formula, space group, case, functional, remark, result
3C-SiC, -, "Fe_Si defect, net spin 3 μB at charge +1 and 4 μB at charge 0", DD-r²SCAN, such values missed their lab check, photoluminescence linewidth at 0 K for recombination of a conduction-band electron with the defect in charge state +1 0.36 eV; free-to-bound emission linewidth at 0 K (hole capture in charge state 0) 0.32 eV
SiCl₄(ads) → SiCl₃(ads) + Cl(ads) on iPr-dad-precovered (0.6 nm⁻²) Co/Si-terminated CoSi(100), -, "1.56 nm² cell, iPr-dad: 1,4-diisopropyl-1,4-diazabutadiene", harmonic transition-state theory on r²SCAN+rVV10//rev-vdW-DF2, "the same calculation in rev-vdW-DF2 missed its lab check on clean surfaces' barriers; DFT didn't follow the whole path; the slab's lower magnetic state isn't used; may be too fast, as any rise to the separated fragments isn't counted", "log10(k1/s⁻¹), forward step, T = 200 °C 9.1; log10(k1/s⁻¹), forward step, T = 300 °C 9.7; log10(k1/s⁻¹), forward step, T = 400 °C 10.1"
otherwise H-passivated Ge(001)-2×1 surface, -, "reaction GeH3SiH3(g) → GeH3* + SiH3* (dissociative adsorption) at the two atoms of one dimer (bare Ge and bare Ge), 2.56 nm² cell", HSE06-D3(BJ)//r²SCAN+rVV10 with a ωB97M-V cluster correction, not checked against measurements, adsorption energy before reaction (negative if bound) -0.66 eV; E(product) − E(separated reactants) -2.29 eV
F diffusion within the Σ5 symmetric tilt grain boundary with (210) boundary plane and [001] tilt axis in fcc Ir, -, -, RPBE, the same calculation in r2SCAN missed its lab check, energy of F in the substitutional position above its ground-state configuration there 0.00 eV; energy of the F–vacancy complex on Ir sites above the most stable F configuration there 0.31 eV; interstitial F energy relative to the most stable F site there 0.34 eV
"ZrCp(NMe2)3 adsorbed on Si(100)-(2×1), with one F on each dimer atom", -, "coverage 0.85 per nm², reacted: split into ZrC9H17N2F (with F from the surface, on F) and C2H6N (on Si), 1 Zr-N bond opened", HSE06-D3//r²SCAN+rVV10, not checked against measurements; other products may be lower, reactive adsorption energy from the gas (negative if exothermic) -1.81 eV
amorphous In-Zn mixed oxide with a molar In-to-Zn ratio of 1:1, -, metal with a share of the trapped electrons at interstitial H (charge -1; with two electrons trapped on metals), r²SCAN ΔSCF, not checked against measurements; a learned potential made the glass; most sites may ionize in a larger cell; some sites aren't minima in HSE06; most sites include a lasting rearrangement of the glass; most sites are probably less stable than at charge +1, 1σ width of the In 3d core-level shift (CLS) distribution for the 38 sites where that species is In 0.27 eV
Ta(N(CH₃)₂)5 + OH → Ta(CH₃NCH₂)(N(CH₃)₂)4 + H₂O in the gas phase, -, -, ωB97X-D3(BJ), -, reaction entropy change ΔS at 298 K and a pressure of 1 bar 20.7 J/(mol K); ZPE correction to ΔH_rxn -3.3 kJ mol⁻¹
"Ta(110) slab, initially bare, with Cl surface coverage of 3.3 atoms per square nanometre", -, "removal of one surface atom as Ta(g), 0.92 nm² cell", rev-vdW-DF2//r²SCAN+rVV10, not checked against measurements; an upper bound, "ΔE_rem (minimum over sites found, any ligands supplied by the surface) 9.83 eV"
near-interface Hf_Si in SiO₂/4H-SiC (polar faces), -, "2.5 Å into the amorphous SiO2 from interface 2, the C face, (000-1), of 4H-SiC against SiO2, at a site bonded to 1 C + 3 O", TASK, one site in one model; one charge is only metastable; includes a wider rearrangement of the stack; its rebonding leaves an atom further out short of a bond; the same calculation in HSE06 missed its lab check, Fermi level above the 4H-SiC VBM at which charge states +2 and +1 have equal formation energy -0.25 eV
m-HfO₂, -, "nearest-neighbor Lu_Hf–F_O pair, charge -1, spin 1/2, on the O site with 3 Hf at a mean 2.08 Å, about C1 symmetry, nucleus: Hf with 7 O at 2.05 to 2.24 Å, 3.38 Å from the atom with the most spin", HSE, -, net spin within the atom's Voronoi cell 0.029 electrons; site-projected net spin of s character (PAW sphere) 0.001 electrons; d-projected spin magnetization within the atom's PAW sphere 0.028 electrons
amorphous phase of GeS₂, -, "reaction S-S + H2O → S-OH + H-S of one molecule with one S-S bond, at one 2.06 Å bond picked for a low transition state, with the attacked S bonded to 1 S and 1 Ge, and the leaving S to 1 S and 1 Ge at an angle of 100° to the bond", r²SCAN+rVV10, "barely checked against measurements; a learned potential made the glass; other bonds change too; probably about 0.2 eV too low, to judge by coupled cluster on molecules; the highest of 2 saddles", saddle-point energy (isolated molecule + pristine glass taken as zero) 1.65 eV; activation energy Ea from the lowest-energy pre-reaction state at the bond 2.11 eV
Al₃Y, "P6₃/mmc, No. 194", nearest-neighbor V_Y–Oᵢ pair, r²SCAN, not checked against measurements, "formation energy relative to the most stable O site in the extreme Al-rich limit, where a native defect has zero formation energy 0.06 eV; formation energy relative to the most stable O site in the extreme Y-rich limit, where a native defect has zero formation energy 3.61 eV; relative formation energy of O (most stable site = 0) at chemical potentials midway between the two limits 1.84 eV"
zinc blende GaP, -, "P_Ga defect, charge +1, spin 1/2, about C3v symmetry, nucleus: Ga with 4 P at 2.34 to 2.39 Å, 6.14 Å from the atom with the most spin, mean of 3 alike", DD-PBE0 on HSE06 geometries, the isotropic part lacks core polarization, gallium-69 contact hyperfine constant 45.6 MHz; anisotropic part (A∥ − a_iso)/2 of the ⁶⁹Ga hyperfine interaction 2.45 MHz
aqueous cleavage of the Ge-H bond of GeH2(GeH3)-H (a cluster model of germanium) by F⁻ with NH4⁺, -, "3 further explicit waters, etchant at 1 mol/L, its parts already together, direct path with no adduct", LC-ωPBE-D3(BJ)/SMD//B3LYP-D4, this method missed its lab check; the change with temperature is unreliable; ωB97M-V's barriers for Ge and SiGe are far above those from measured etch rates, log10 of the Eyring rate constant per bond (s⁻¹) at 80 °C and 1 M preassociated etchant -11.0
CoSi2, Fm-3m, "added Ge atom, having taken the site of one Co, which it pushed off", PBEsol + defect scattering theory, "not checked against measurements; less reliable, as a host atom has left its site; probably only metastable against splitting into two defects", dρ_0/dc (c → 0) 16.2 μΩ cm per at.%
rearranged configuration of a-Ta₂O₅ with surface OH after HCl adsorption at 6.3 molecules/nm², -, 1.27 nm² cell, r²SCAN+rVV10, "a rebuilt layer, which a real surface needn't reach; one patch of a glass that a learned potential made; the starting surface has a lower form", "mean net atomic charge (Bader) before modification, surface O that gains 1 added H neighbours -1.20 e; mean Bader charge of surface O bonded to 1 added H, after modification -1.25 e; mean interatomic distance, prior to modification, along the O–Ta back bonds that stay intact, for surface O binding 1 added H 1.937 Å; ⟨d(O–Ta)⟩ of the intact back bonds after modification for surface O bonded to 1 of the added H atoms 2.097 Å"
amorphous phase of GeSe, -, "reaction Ge-Se + HCl → Ge-Cl + H-Se of one molecule with one Ge-Se bond, at one 2.43 Å bond picked as typical, with the attacked Ge bonded to 2 Se and 1 Ge, and the leaving Se to 2 Ge at an angle of 104° to the bond", transition-state theory on r²SCAN+rVV10, not checked against measurements; a learned potential made the glass; the attacked bond doesn't fully break; no tunnelling or back reaction, "log10 prefactor (s⁻¹, incl. ZPE term, 25 °C) 13.9; common logarithm of the rate constant in s⁻¹ at T = 400 °C, given a molecule neighboring the bond 8.5; log10 per-bond rate (s⁻¹, equilibrated with 1 bar of gas, 400 °C) -1.2; log10 prefactor (s⁻¹, incl. ZPE term, 400 °C) 13.3; common logarithm of the rate constant in s⁻¹ at T = 900 °C, given a molecule neighboring the bond 10.4; log10 per-bond rate (s⁻¹, equilibrated with 1 bar of gas, 900 °C) 1.8"
As vacancy near the pseudomorphic Al₀.₂₅Ga₀.₇₅As/GaAs(001) interface, -, "5.0 Å into the Al0.25Ga0.75As from interface 1, at a site bonded to 1 Al + 3 Ga, Fermi level at the VBM of GaAs, against grey As", HSE, one site in one model; not checked against measurements, "formation energy, charge state +3 3.41 eV; formation energy, charge state +2 3.45 eV; formation energy, charge state +1 3.11 eV"
N-decorated O vacancy near the interface of amorphous HfO₂ on amorphous InGaZn₄O₇, -, 1.0 Å into the amorphous HfO2 from interface 1, HSE, one site in one model; a metastable level; a nearby site is lower; a lower state of another sort isn't counted; includes a wider rearrangement of the stack; this method missed its lab check, "trap energy ET − EV for the +4/+3 transition, with respect to the a-InGaZn₄O₇ valence band 1.40 eV"
SiO₂(0001) (α-quartz) with a surface hydroxyl density of 9.7 nm⁻² in the form of geminal silanols, -, "etch step (*O)2Si(OH)2 + HF(g) + HF(g) → (*O)2SiF(OH) + HF(g) + H2O(g) (HF replacing OH, with a second HF as the proton's relay), 1.44 nm² cell", ωB97M-V//r²SCAN+rVV10, not checked against measurements, co-adsorption energy of both molecules before reaction (negative if bound) -0.93 eV
amorphous Ga-Zn mixed oxide with a molar Ga-to-Zn ratio of 5:1, -, "Ga atom (bonded to 4 O; 3.62 Å from the defect) at interstitial H (charge -1; as H on metal; nearest metals Ga at 1.6 Å, Ga at 1.6 Å, Ga at 2.9 Å, Ga at 3.0 Å and Ga at 3.3 Å)", HSE06 on r²SCAN geometries, "such values missed their lab check; a learned potential made the glass; usually not the lowest form at this charge; the sign means little, as η is near 1", ⁷¹Ga QCC (C_Q) -19.7 MHz
"hydroxylated α-Al2O3(0001), with 15.3 bridging OH per nm²", -, "V atom (in C6H14O3V; bonded to 3 O, and to O of the surface) of the adsorbed product of the step O-H* + VO(OiPr)3 → O-VO(OiPr)2* + iPrOH, coverage 0.73 per nm²", PBEsol ΔSCF on r²SCAN+rVV10 geometries, "not checked against measurements; the product may have lower forms; less sure, as electrons probably drifted into a level that the hole pulls down; less sure for a transition metal in a compound", core-level V 2p3/2 binding-energy shift (relative to V bonded to 4 O in gaseous VO(OiPr)3) -1.16 eV
CaF2, Fm-3m, "O on F's site next to a vacancy of F, charge -1, C2v symmetry", RPBE at r²SCAN's lattice, -, average O–Ca bond length over 4 bonds to the defect O 2.214 Å
surface-hydroxylated anatase TiO₂(001) (4.7 OH_t/nm²), -, "F atom (in F2HOTi; bonded to Ti; accepting an H bond from O; one of 2 alike) of the adsorbed product of the step O-TiF3* + H2O → O-TiF2(OH)* + HF (earlier: TiF4 binds at O-H and loses F as HF), coverage 0.78 per nm²", HSE06 ΔSCF on r²SCAN+rVV10 geometries, "its lab check passed, but had no case like this; the real surface's full reconstruction is left out; the product may have lower forms", "F 1s BE (vs. E_vac of the adsorbate-free surface, one-point calibration to experiment) 690.02 eV"
4H-SiC (P63mc) with Pb on 1.56% of the C sites (7.6×10²⁰ cm⁻³), -, "periodic array of neutral dopants, site beside 4 Si (hexagonal), at the undoped r2SCAN lattice, site symmetry 3m, no spin-orbit coupling", TASK on r²SCAN geometries, "not checked against measurements; another form is close in energy, and other methods may prefer it", doping-induced energy shift of the bottom level of the split CB edge manifold -0.255 eV; fraction of conduction-band-edge spectral weight in the lowest of the split levels 26 %; dopant-induced shift of the second-lowest CBM sublevel 0.049 eV; spectral weight of the second-lowest sublevel of the split CBM 69 %
bare (110) face of W, -, "one impact of a neutral 50 eV Ar atom, incident at 75° from the normal, on a line that passes 1.83 Å from W at the top and 1.43 Å from W at the top, slab at 0 K, depths below the host's highest atom, negative above it", r²SCAN molecular dynamics, "one trajectory, not a mean", projectile KE after 153.4 fs 49.08 eV
clean bixbyite In₂O₃(111) surface, -, "surface In atom (bonded to 4 O, and to F of the adsorbate; 0.8 Å below the adsorbate-free surface's top heavy atom; one of 2 alike) beside reacted NF3 (split into NO (with O from the slab, on O) and 3 × F (on In)), coverage 0.56 per nm²", HSE06 ΔSCF on r²SCAN+rVV10 geometries, "its lab check passed, but had no case like this; its calibration, in a metal, may not carry over; other products may be lower", "In 3d5/2 BE (vs. E_vac of the adsorbate-free surface, one-point calibration to experiment) 449.77 eV"
"single iron adatom at the B-type step edge, with its triangular microfacet, on platinum (111)", -, -, r²SCAN+rVV10, this method missed its lab check on barriers; the slab's magnetism may be an artefact, "migration barrier on the upper terrace, by hopping 0.253 eV; migration barrier along the step bottom, by hopping 0.435 eV; descent saddle-point energy for the hop mechanism, relative to the upper-edge adsorption site 0.671 eV; Ehrlich–Schwöbel barrier via hopping (saddle-point energy at the step minus that on the terrace) 0.507 eV; step-descent barrier by exchange, from the upper step edge 0.396 eV; ES barrier for descent by exchange, E_saddle(step) − E_saddle(terrace) 0.233 eV"
clean rutile SnO₂ (110) surface, -, "ordered monolayer of the carboxylic acid C13H23F3O2 (R-COOH → RCOO* + H*, R = 12,12,12-trifluorododecyl, H* on a surface anion), 3.11 molecules per nm², 2 per cell", r²SCAN+rVV10 on rev-vdW-DF2 geometries, not checked against measurements; sensitive to the slab's thickness, monolayer formation energy per molecule from the uncoated substrate and the vapor (negative values favorable) -3.60 eV
dissociation of adsorbed N₂H₄ into adsorbed NH₂NH and H on Ru(101̄5) with 1.8 preadsorbed ethylbenzene molecules per nm², -, "1.69 nm² cell, PhEt: ethylbenzene", rev-vdW-DF2, this method missed its lab check on clean surfaces' barriers; the clean surface's cell may differ in width, "TS energy shift, covered minus clean surface, gas-referenced 0.56 eV"
4H-SiC (space group P6₃mc) in which O replaces 2.78% of the Si atoms (1.3×10²¹ cm⁻³), -, "periodic array of neutral dopants, site beside 4 C (hexagonal), at the undoped r2SCAN lattice, site symmetry m, no spin-orbit coupling", TASK on r²SCAN geometries, "not checked against measurements; another form is close in energy, and other methods may prefer it", "relative conduction band velocity at EF assuming one electron per dopant (doped over undoped, with the dopant-array band-folding correction) 0.90; unfolded conduction-band spectral weight at the Fermi level expected for one electron per dopant 76 %; relative O weight in conduction-band states at the one-electron-per-dopant filling level 2.8 %; site-projected conduction-band weight (replaced atom, before doping, at the level reached with one electron per dopant) 1.9 %"
atomic N adlayer on Al/Ru-terminated RuAl(110), -, 1.01 nm² cell, rev-vdW-DF2, -, "work function of the adsorbate-covered surface at 1.0 per nm² 5.04 eV; mean Bader partial charge summed over each adsorbate, at 1.0 adsorbates per square nanometer -1.11 e; work function of the adsorbate-covered surface at 3.9 per nm² 5.32 eV; mean Bader partial charge summed over each adsorbate, at 3.9 adsorbates per square nanometer -1.12 e; work function of the adsorbate-covered surface at 5.9 per nm² 5.27 eV; mean Bader partial charge summed over each adsorbate, at 5.9 adsorbates per square nanometer -1.32 e"